Simulation summary

Task: estimate the DFT (r2SCAN) result for an In-vacancy defect close to the Al2O3-on-In0.5Ga0.5As(001) interface (In0.5Ga0.5As termination: As) (5.4 Å into the In0.5Ga0.5As from interface 2, the lower As-terminated (001) face of In0.5Ga0.5As against Al2O3, at a site bonded to 4 As, Fermi level at the VBM of In0.5Ga0.5As, against tetragonal In) (remark: one site in one model; the defect moves or rebonds away from this site; not checked against measurements).
Answer: formation energy (charge +3) 3.18 eV, formation energy (charge +2) 2.97 eV and formation energy (charge +1) 2.72 eV

Q: What does DFT (r2SCAN) give for a Zn atom (bonded to 4 O; 3.46 Å from the defect) at interstitial H (charge -1; as a hydroxyl; nearest metals Ga at 2.3 Å, Zn at 2.3 Å, Zn at 2.6 Å, Zn at 2.7 Å and Zn at 2.8 Å) in amorphous In-Ga-Zn oxide (In:Ga:Zn = 1:3:6) (remark: not checked against measurements; a learned potential made the glass; metals trap two of the electrons, and in HSE06 such forms are almost never as stable as charge +1; without the cell's charged background, about 0.2 eV higher per unit of positive charge; with the core hole its sign may differ)?
A: The initial-state Zn 1s binding-energy shift (relative to its element's mean in the defect-free film) is 0.13 eV and the initial-state Zn 1s binding-energy shift (relative to the same atom without the defect) is 0.03 eV.

Q: What does DFT (r2SCAN) give for a bismuth dopant on a titanium site in Ti2N (dititanium nitride) (P42/mnm)?
A: The magnetic moment of Bi is 0 μB, the relaxation volume is 11.1 Å³, the shortest Bi-N distance is 2.28 Å and the shortest Bi-Ti distance is 2.93 Å.

Task: estimate the LAK with a full core hole on r²SCAN geometries result for an O atom (neighbours Ga at 1.84 Å (which has 4 O), Zn at 2.00 Å (5 O), Zn at 2.05 Å (4 O), Ga at 2.14 Å (5 O)) in In-Ga-Zn oxide (amorphous, 2:1:3 metal atomic ratio) (defect-free, quenched sample 7, 1 eV broadening, energy scale calibrated to ZnO's measured peak) (remark: such values missed their lab check; a learned potential made the glass).
Answer: onset of the O K-edge absorption (where the cross-section reaches 0.25 Mb) 531.70 eV, centroid of the O K-edge absorption (over 528 to 548 eV) 538.76 eV, peak energy of the O K-edge absorption (1st of 2 peaks) 533.3 eV and peak energy of the O K-edge absorption (2nd of 2 peaks) 538.4 eV